DFT results

crystal	case	functional	remark	result
Ru(0001) covered by a quarter monolayer of hcp-hollow O in a (2×2) structure	band of the antisymmetric Ru-C stretch of CH bonded to two C and Ru (mixed with the skeletal bend at CH bonded to two C and Ru; 2 modes per cell) at the reacting site after the step RuCp2 → Ru(C5H5)* + C5H5*, 1.0 nm² surface cell	rev-vdW-DF2	another conformer than in r2SCAN+rVV10; the product may have lower forms	d_avg of the bonds involved in the stretching mode 2.186 Å
amorphous mixed oxide of indium, gallium and zinc in the atomic proportions 1:4:1	Ga atom (bonded to 5 O; 3.97 Å from the defect) at interstitial H (charge -1; as a hydroxyl; nearest metals Zn at 2.4 Å, Ga at 2.5 Å, In at 2.6 Å, Zn at 2.7 Å and Zn at 2.7 Å)	r2SCAN	such values missed their lab check; a learned potential made the glass; it may ionize in a larger cell; metals trap two of the electrons, and in HSE06 such forms are almost never as stable as charge +1	⁷¹Ga C_Q -7.4 MHz; ηQ 0.68
amorphous mixed oxide of indium, gallium and zinc in the atomic proportions 1:1:4	Ga atom (bonded to 4 O; 3.46 Å from the defect) at an O vacancy (charge +2; the missing O was bonded to 1 In and 3 Zn; nearest metals Zn at 1.8 Å, Zn at 2.0 Å, Zn at 2.2 Å, In at 2.4 Å and Ga at 3.5 Å)	HSE06 on r2SCAN geometries	such values missed their lab check; a learned potential made the glass	⁷¹Ga C_Q 10.1 MHz
the aqueous cleavage of the Si-O bond of Si(NH2)3-OSiH3 (a cluster model of silicon oxynitride) by H2F3⁻	3 further explicit waters, etchant at 1 mol/L, associative path	PBE0-D3(BJ)/SMD//B3LYP-D4	this method missed its lab check; probably overstates the barrier, as another protonated group would leave first	ΔG‡ at 25 °C (maximum rise in G from the reactants or any prior on- or off-path minimum) 83.8 kJ/mol; decadic logarithm of the Eyring–Polanyi rate per bond in s⁻¹ at 25 °C with etchant at 1 mol dm⁻³ -1.9